Q: What does r2SCAN+rVV10 give for C18H20MnN4O6S2 (#2)?
A: The magnetic polarization J is 0.12 T.

Q: What does r2SCAN+U+rVV10 give for RbAgMn2Br8 (P-3)?
A: The magnetic polarization J is 0.26 T and the P(EF) is 100 %.

Q: What does r2SCAN give for Ce2Y3PuS6 (C2/m)?
A: The magnetic polarization J is 0.34 T and the P(EF) is 23 %.

Q: What does r2SCAN give for Fe2 Ta1 Ti1 (#123)?
A: The magnetic polarization J is 0.22 T and the P(EF) is 60 %.

Q: What does r2SCAN+U give for Ce4UO10 (I4/m)?
A: The magnetic polarization J is 0.12 T and the P(EF) is 100 %.

Q: What does r2SCAN give for Au1 Pd4 Pt4 (#139)?
A: The magnetic polarization J is 0.24 T and the P(EF) is -41 %.

Q: What does r2SCAN+U give for Rb3Mn2O8 (R-3m)?
A: The magnetic polarization J is 0.052 T and the P(EF) is 100 %.

Q: What does r2SCAN+U give for NaTiP2O7 (P21/c)?
A: The magnetic polarization J is 0.087 T.